Calculated properties

Compound; Symmetry; Case; measured; Method; Remark; Result
InAl₃N₂As₂; P3m1, No. 156; -; -; DFT-PBEsol; -; frequency of the lowest Γ-point optical mode (negative values denote imaginary frequencies) 50.41 cm^-1
WNbS3Te; P3m1; -; -; rVV10; -; bulk modulus 54 GPa
Ag₂Au₂SnPbO₄; C2, No. 5; -1% biaxial strain in the (001) plane; -; DFT-PBEsol; doubtful; static dielectric constant ε0 16.4
NaLiCdSnTe₄; I4̄, No. 82; -; -; r2SCAN+SOC; -; formation energy from the elements -0.66 eV atom⁻¹
Ge₂STeSe₂; Cm, No. 8; -; -; DD-RSH-CAM; -; calculated smallest direct gap 2.108 eV
ordered Mo₀.₅W₀.₅N₂; Pmm2, No. 25; -; -; RPA@r2SCAN; -; alloy formation enthalpy from the P6̄m2 parent compounds MoN₂ and WN₂ -3.828 meV per atom
Mg₂C₃ (magnesium sesquicarbide); C2/m, No. 12; -1.5% biaxial strain in the (100) plane; -; PET-MAD-S 1.6 (machine-learned potential); -; volume 10.7 Å3/atom
TiP (titanium monophosphide); R3m, No. 160; -; -; PET-OMat-S (machine-learned potential); -; volume 15.6 Å3/atom
PdNi₅; P6̄m2, No. 187; -; -; PET-OMat-S (machine-learned potential); -; bulk modulus 192 GPa
MgZn4S4Te; R3m; -; -; B1WC; -; calculated VBM–CBM gap 1.29 eV
ordered Ba₀.₁₂₅Sr₀.₈₇₅Si₂; Pm, No. 6; -; -; hybrid DFT (HSE06); -; calculated smallest direct gap 1.238 eV
AlCu; P6/mmm; +2.4% uniaxial strain along [1-100]; unstrained AlCu (body-centered orthorhombic): band gap 0 eV (metallic, no gap); DFT-PBEsol; -; calculated VBM–CBM gap 0.00 eV